Calculated properties

When Si on As's site next to interstitial H in cubic BAs (F-43m) (in its lowest form at each charge) is calculated with hybrid DFT (HSE06) (remark: the pair may not be bound; not checked against measurements), the relaxation volume (charge state -2, electron reservoir at the VBM) is 4.7 Å^3, the charge-state -2 relaxation volume, Fermi level pinned to the conduction band edge is 6.8 Å^3, the minimum dE_f/dε over defect orientations for biaxial tensile strain in the (001) plane, q = -2, EF at the VBM is -66 meV/%, the maximum dE_f/dε over defect orientations for biaxial tensile strain in the (001) plane, q = -2, EF at the VBM is -65 meV/%, the strain sensitivity of the defect formation energy under [110] uniaxial tensile stress, signed minimum over orientations (q = -2, Fermi level at VBM) is -57 meV/% and the max. dE_f/dε over orientations (uniaxial stress ∥ [110], tensile ε > 0, q = -2, EF = E_VBM) is -7 meV/%.

When a ruthenium atom occupying a carbon lattice site (RuC) in silicon carbodiimide nitride (Aea2, No. 41) is calculated with DD-RSH-CAM, the PL FWHM (300 K, hole capture, initial charge -1) is 0.88 eV.

When interstitial O near the interface of amorphous Al2O3 on amorphous InGa3Zn2O8 (0.2 Å into the amorphous InGa3Zn2O8 from interface 1, bonded to 1 O at charge +2, bonded to 2 Ga + 2 Zn at charge -2) is calculated with TASK (remark: one site in one model; the glass itself may hold the carrier; the defect moves or rebonds away from this site; its depth differs with its charge; the same calculation in HSE06 missed its lab check), the (0/-2) charge transition level above the a-InGa3Zn2O8 VBM is 0.56 eV.

We ran r2SCAN+rVV10 with HSE06 band edges on a rhenium atom occupying a bismuth lattice site (ReBi) in rhombohedral dibismuth tritelluride (R-3m, No. 166) (under the most favourable growth conditions for the dopant, Δμ_Re = 0 eV and Δμ_Bi = -0.3 eV relative to the elemental phases) (remark: the defect may not keep this charge in a larger cell; not checked against measurements) and found that its ΔEf(q = +3) with the Fermi energy at the VBM is 2.13 eV and its ΔEf(q = +2) with the Fermi energy at the VBM is 1.81 eV.

When an O atom (bonded to 1 In and 2 Ga; to 2 In and 1 Ga without the defect; 2.82 Å from the defect) at interstitial H (charge -1; as a hydroxyl; nearest metals Ga at 2.3 Å, Ga at 2.4 Å, In at 2.7 Å, In at 2.8 Å and In at 3.0 Å) in amorphous In-Ga-Zn-O (In:Ga:Zn = 2:3:1) is calculated with LAK on r2SCAN geometries (remark: such values missed their lab check; a learned potential made the glass; metals trap two of the electrons, and in HSE06 such forms are almost never as stable as charge +1; includes a lasting rearrangement of the glass), the C_Q(¹⁷O) is 4.76 MHz.

When the reaction SiH3Cl* → SiH2Cl* + H* on Si-terminated Mo3Si(110) precovered with 3.0 CO per nm² (simulation cell of 1.35 nm² in the surface plane) is calculated with harmonic transition-state theory on rev-vdW-DF2 (remark: this method missed its lab check on clean surfaces' barriers), the log10 of the forward rate coefficient in s⁻¹ at 200 °C is 11.4, the log10 of the forward rate coefficient in s⁻¹ at 300 °C is 11.7, the log10 of the forward rate coefficient in s⁻¹ at 400 °C is 12.0 and the common logarithm of the reaction probability per surface collision from the gas phase at 300 °C, layer blocking not included is 0.0.

When a Ga atom (bonded to 4 O; to 5 O without the defect; 3.55 Å from the defect) at an O vacancy (charge +2; the missing O was bonded to 2 In and 1 Zn; nearest metals In at 1.7 Å, In at 2.4 Å, Zn at 2.8 Å, Ga at 3.1 Å and Zn at 3.5 Å) in amorphous In-Ga-Zn-O (In:Ga:Zn = 2:1:2) is calculated with LAK on r2SCAN geometries (remark: such values missed their lab check; a learned potential made the glass), the ⁷¹Ga QCC (C_Q) is -16.8 MHz.

When a strontium atom occupying a zinc lattice site (SrZn) in MgZn7Se8 (F-43m, No. 216) (ordered alloy, Wyckoff 4b, NN: 4 Se, d_avg = 2.47 Å, Δμi = 0 vs. pure elements) is calculated with r2SCAN with HSE06 band edges (remark: not converged with the cell's size; not checked against measurements), the midgap formation energy is -1.42 eV and the most stable charge state with the Fermi level at midgap is 0.00 e.

When an In atom (bonded to 5 O; 3.02 Å from the defect) at an O vacancy holding one H (charge -1; as H on metal; the missing O was bonded to 3 In; nearest metals In at 1.7 Å, In at 1.8 Å, In at 2.2 Å, Zn at 3.1 Å and In at 3.2 Å) in a-InGaZnO4 is calculated with LAK on r2SCAN geometries (remark: such values missed their lab check, which had only other elements; a learned potential made the glass; it may ionize in a larger cell; metals trap two of the electrons, and in HSE06 such forms are almost never as stable as charge +1), the C_Q (e²qQ/h) of ¹¹⁵In is 309 MHz.

We ran LDA on r2SCAN+rVV10 geometries on a slab model of the tetragonal HfO2 (001) surface (P42/nmc, free-standing, 6 cation layers) (3.6 × 3.6 × 5.2 Å cell setting, surface peroxide formed by adding 2 O per face per 25 Å² cell) (remark: not checked against measurements; the bare film is only metastable; it may have no barrier to the lower form; only metastable) and found that its E_ads per O bound as peroxide (vs. bare film + O2, negative if favorable) is -0.131 eV.

When the reaction OH(surface) + HF(g) → F(surface) + H2O(g) on hydroxylated monoclinic ZrO2(001) surface bearing 7.5 bridging OH/nm², after 1.9 OH/nm² were substituted by F (lateral cell area of 1.07 nm²) is calculated with rev-vdW-DF2//r2SCAN+rVV10 (remark: not checked against measurements), the mean energy change of the reaction on going from zero to this coverage is -0.46 eV and the mean energy change of the reaction on going from 0.9 nm⁻² to this coverage is -0.45 eV.

We ran rev-vdW-DF2 on the reaction Ru(acac)2(CO)2* → Ru(acac)(CO)2* + acac* on Al/Ru-terminated RuAl(110) (acac: acetylacetonate) (remark: DFT didn't follow the whole path) and found that its Ru-O bond length in the transition state (breaking bond) is 2.59 Å, its TS imaginary mode frequency with a frozen slab (absolute value) is 76 cm^-1, its Bader charge on the adsorbate in the transition state (net) is -2.75 e and its change in forward activation energy on including zero-point energy is -0.02 eV.

When the band of the bend of GeH bonded to three Ge (2 modes per cell) beside the reacting site before the step SiH4(g) → SiH3* + H* (at two bonded surface atoms (bare Ge and bare Ge)) on Ge(110) covered with hydrogen except at the reacting site (lateral cell size 1.4 nm²) is calculated with DFT (PBEsol) (remark: not checked against measurements), the infrared band strength per cell for out-of-plane polarisation is 1.2 km/mol.

When randomly placed Co atoms on Ru sites in elemental ruthenium (P63/mmc, No. 194) (3.1 defects per 100 lattice sites, initialized ferromagnetically, no phonons, orientationally averaged, Mott two-current model without spin mixing) is calculated with PBEsol + Kubo-Greenwood (remark: spin mixing could raise it; functionals differ widely on it), the residual (zero-temperature) resistivity is 3.1 micro-ohm cm and the residual electrical resistivity normalized by defect concentration is 0.99 μΩ cm per % of sites.

When H loss from Si3H8* to give SiH3SiHSiH3* and H* on the Si-terminated (111) facet of NiSi2 already carrying 15.6 Ni adatoms per nm² (simulation cell of 1.15 nm² in the surface plane) is calculated with harmonic transition-state theory on RPBE//rev-vdW-DF2 (remark: an adsorbate has partly split; it may split as it lands; the barrier may be far too high, as the path may not begin at the reactant's lowest pose), the log10 of the forward rate coefficient in s⁻¹ at 200 °C is 8.3, the log10 of the forward rate coefficient in s⁻¹ at 300 °C is 9.1 and the log10 of the forward rate coefficient in s⁻¹ at 400 °C is 9.7.

We ran harmonic transition-state theory on RPBE//rev-vdW-DF2 on the reaction Zr(N(CH3)2)(Cp)* → Zr(N(CH3)2)* + (Cp)* on Al-terminated D023-ZrAl3(110) and found that its log10 of the forward rate coefficient in s⁻¹ at 200 °C is -4.2, its log10 of the forward rate coefficient in s⁻¹ at 300 °C is -0.9, its log10 of the forward rate coefficient in s⁻¹ at 400 °C is 1.4 and its log10 of the site-normalized backward rate constant in s⁻¹ at unit coverages, 300 °C is 7.4.

We ran r2SCAN+rVV10 on the reaction Ti-O + NH3 → Ti-NH2 + H-O of one molecule with one Ti-O bond in amorphous SrTiO3 (at one 1.83 Å bond picked as typical, with the attacked Ti bonded to 5 O, and the leaving O to 2 Ti and 2 Sr at angles of 90°, 94° and 129° to the bond, before the molecule comes) (remark: a learned potential made the glass) and found that its Bader charge on the attacked Ti atom is 2.18 e and its Bader charge q(O) of the leaving atom is -1.27 e.

When a silver atom occupying a zirconium lattice site (AgZr) in hafnium zirconate (P-1, No. 2) (ordered alloy) is calculated with r2SCAN with HSE06 band edges (remark: less sure for a partly filled d or f shell; the host's gap may be too narrow), the ε(+/-) − Ev is 1.17 eV, the Ec − ε(+/-) is 4.21 eV, the ε(-/2-) − Ev is 2.24 eV, the Ec − ε(-/2-) is 3.14 eV, the ε(2-/3-) − Ev is 3.02 eV and the Ec − ε(2-/3-) is 2.36 eV.

When a Zn atom (bonded to 4 O; 2.72 Å from the defect) at an O vacancy (charge +2; the missing O was bonded to 2 In and 2 Zn; nearest metals Zn at 2.3 Å, In at 2.4 Å, In at 2.4 Å, Zn at 2.7 Å and In at 3.8 Å) in amorphous In-Zn mixed oxide with a molar In-to-Zn ratio of 5:1 is calculated with HSE06 on r2SCAN geometries (remark: such values missed their lab check; a learned potential made the glass; the sign means little, as η is near 1), the ⁶⁷Zn quadrupole coupling C_Q (eQV_zz/h) is -32.1 MHz.

When the reaction Ti(CH3CH(CH3)O)4* → Ti(CH3CH(CH3)O)3(CH3C(CH3)O)* + H* on Si-terminated C54-TiSi2(111) is calculated with harmonic transition-state theory on rev-vdW-DF2 (remark: this method missed its lab check on barriers; DFT didn't follow the whole path), the log10 of the forward rate coefficient in s⁻¹ at 200 °C is 1.7, the log10 of the forward rate coefficient in s⁻¹ at 300 °C is 3.6 and the log10 of the forward rate coefficient in s⁻¹ at 400 °C is 4.9.

We ran DFT (r2SCAN) on In-site-doped InN (P63mc, [Sn]/([Sn]+[In]) = 6.25%, N_Sn = 2.0×10²¹ cm⁻³) (periodic dopant array, charge state q = 0, cell fixed to the undoped r2SCAN lattice, local symmetry 3m) (remark: not checked against measurements) and found that its mean NN distance dNN of Sn is 2.102 Å, its min. NN distance of Sn is 2.096 Å, its largest distance from Sn to a nearest neighbor is 2.104 Å, its magnitude of the Sn off-centring from the lattice site is 0.00 Å and its average nearest-neighbor distance of the replaced atom in the undoped crystal is 2.163 Å.

When a Ga atom (in C2H5Ga; bonded to C, and to 3 O of the surface) of the adsorbed product of the step O-H* + O-GaEt2* → (O)2GaEt* + C2H6 (earlier: GaEt3 binds at O-H and loses Et as C2H6) on hydroxylated alpha-phase Al2O3 (0001) with 15.3 × 10¹⁴ bridging OH groups per cm² (adsorbate coverage of 0.73 per nm²) is calculated with PBEsol ΔSCF on r2SCAN+rVV10 geometries (remark: not checked against measurements; the product may have lower forms), the ΔBE Ga 2p3/2 vs. isolated GaEt3 molecule (Ga bonded to 3 C) is -1.80 eV.

When an O atom (bonded to 2 In and 2 Zn; 3.15 Å from the defect) at interstitial H (charge -1; as H on metal; nearest metals Ga at 1.7 Å, Zn at 1.8 Å, Zn at 2.3 Å, Ga at 2.4 Å and Ga at 3.5 Å) in amorphous In-Ga-Zn-O (In:Ga:Zn = 1:1:2) is calculated with HSE06 on r2SCAN geometries (remark: such values missed their lab check; a learned potential made the glass; usually not the lowest form at this charge), the C_Q(¹⁷O) is -4.67 MHz.

When Ti segregated at the Σ9 (114)[1-10] symmetric tilt grain boundary in bcc W (1 solute atom per 0.85 nm²) is calculated with DFT (r2SCAN) (remark: only its sign was checked against measurements), the Rice-Wang change in work of separation per solute atom, solute left in its as-cleaved position (negative if embrittling) is -0.05 eV and the change in ideal work of separation per area, solute remaining where cleavage leaves it is -0.01 J/m^2.